Calculated properties

formula  system  functional  remark  result
amorphous indium gallium oxide with an atomic In:Ga ratio of 1:1  O atom (bonded to 1 In and 2 Ga; 2.53 Å from the defect) at an O vacancy holding one H (charge +1; as H on metal; the missing O was bonded to 1 In and 2 Ga; nearest metals Ga at 1.9 Å, In at 2.2 Å, Ga at 2.4 Å, Ga at 2.9 Å and Ga at 3.5 Å)  r2SCAN meta-GGA  such values missed their lab check; a learned potential made the glass  ¹⁷O quadrupolar coupling constant C_Q 6.31 MHz; EFG asymmetry parameter η 0.61
amorphous indium gallium oxide with an atomic In:Ga ratio of 1:2  O atom (bonded to 2 In and 1 Ga; 3.47 Å from the defect) at interstitial H (charge -1; as H on metal; nearest metals Ga at 1.5 Å, Ga at 2.8 Å, Ga at 3.0 Å, Ga at 3.3 Å and In at 3.4 Å)  r2SCAN meta-GGA  such values missed their lab check; a learned potential made the glass; usually not the lowest form at this charge  ¹⁷O quadrupolar coupling constant C_Q 4.99 MHz; EFG asymmetry parameter η 0.30
amorphous phase of In-Ga-Zn-O with 3:2:1 cation stoichiometry  O atom (bonded to 2 In, 1 Ga and 1 Zn; 3.06 Å from the defect) at an O vacancy holding one H (charge -1; as H on metal; the missing O was bonded to 1 In, 2 Ga and 1 Zn; nearest metals Ga at 1.8 Å, Ga at 2.2 Å, In at 2.5 Å, Ga at 3.0 Å and Zn at 3.2 Å)  r2SCAN meta-GGA  such values missed their lab check; a learned potential made the glass; it may ionize in a larger cell; metals trap two of the electrons, and in HSE06 such forms are almost never as stable as charge +1; includes a lasting rearrangement of the glass  ¹⁷O quadrupolar coupling constant C_Q 3.14 MHz; EFG asymmetry parameter η 0.77
Ga$_{2}$O$_{3}$ with an amorphous structure  O atom (bonded to 3 Ga; 3.14 Å from the defect) at interstitial H (charge -1; as a hydroxyl; nearest metals Ga at 2.4 Å, Ga at 2.5 Å, Ga at 2.7 Å, Ga at 2.7 Å and Ga at 2.8 Å)  r2SCAN meta-GGA  such values missed their lab check; a learned potential made the glass; metals trap two of the electrons  ¹⁷O quadrupolar coupling constant C_Q 5.62 MHz; EFG asymmetry parameter η 0.53
amorphous indium zinc oxide with an atomic In:Zn ratio of 1:5  O atom (bonded to 4 Zn at 1.88 to 2.02 Å) (the lower in coupling of 2 such), defect-free, melt-quenched sample 6  r²SCAN with semicore states  such values missed their lab check; a learned potential made the glass; the sign means little, as η is near 1  ¹⁷O quadrupolar coupling constant C_Q -2.19 MHz
amorphous phase of In-Ga-Zn-O with 5:1:6 cation stoichiometry  O atom (bonded to 2 In and 1 Zn at 1.91 to 2.16 Å), defect-free, melt-quenched sample 7  LAK on r²SCAN geometries  such values missed their lab check; a learned potential made the glass  ¹⁷O quadrupolar coupling constant C_Q 3.71 MHz
amorphous phase of In-Ga-Zn-O with 1:3:6 cation stoichiometry  O atom (bonded to 1 In, 1 Ga and 1 Zn; 2.95 Å from the defect) at an O vacancy holding two H (charge 0; as two H on metals; the missing O was bonded to 3 In and 1 Zn; nearest metals Zn at 2.3 Å, In at 2.3 Å, In at 2.4 Å, In at 2.5 Å and In at 3.0 Å)  r2SCAN meta-GGA  such values missed their lab check; a learned potential made the glass  ¹⁷O quadrupolar coupling constant C_Q 4.86 MHz; EFG asymmetry parameter η 0.78
amorphous phase of In-Ga-Zn-O with 1:4:1 cation stoichiometry  O atom (bonded to 3 Ga and 2 Zn at 1.90 to 2.48 Å), defect-free, melt-quenched sample 4  LAK on r²SCAN geometries  such values missed their lab check; a learned potential made the glass  ¹⁷O quadrupolar coupling constant C_Q 3.02 MHz
amorphous gallium zinc oxide with an atomic Ga:Zn ratio of 2:1  O atom (bonded to 2 Ga and 1 Zn at 1.82 to 2.00 Å), defect-free, melt-quenched sample 3  r²SCAN with semicore states  such values missed their lab check; a learned potential made the glass  ¹⁷O quadrupolar coupling constant C_Q 5.93 MHz
amorphous phase of In-Ga-Zn-O with 2:3:1 cation stoichiometry  O atom (bonded to 2 Ga and 1 Zn at 1.87 to 2.00 Å), defect-free, melt-quenched sample 8  LAK on r²SCAN geometries  such values missed their lab check; a learned potential made the glass  ¹⁷O quadrupolar coupling constant C_Q 5.72 MHz
amorphous Ga-Zn oxide (Ga:Zn = 5:1)  O atom (bonded to 2 Ga and 1 Zn; 3.24 Å from the defect) at an O vacancy holding one H (charge -1; as H on metal; the missing O was bonded to 3 Ga; nearest metals Ga at 1.6 Å, Ga at 2.1 Å, Ga at 2.2 Å, Zn at 3.2 Å and Ga at 3.6 Å)  HSE06 on r²SCAN geometries  such values missed their lab check; a learned potential made the glass; metals trap two of the electrons  ¹⁷O quadrupolar coupling constant C_Q 6.15 MHz
amorphous indium zinc oxide with an atomic In:Zn ratio of 2:1  O atom (bonded to 3 In and 1 Zn; 2.91 Å from the defect) at interstitial H (charge -1; as H on metal; nearest metals In at 1.9 Å, In at 2.0 Å, Zn at 2.9 Å, In at 3.1 Å and In at 3.1 Å)  HSE06 on r²SCAN geometries  such values missed their lab check; a learned potential made the glass; usually not the lowest form at this charge  ¹⁷O quadrupolar coupling constant C_Q -2.40 MHz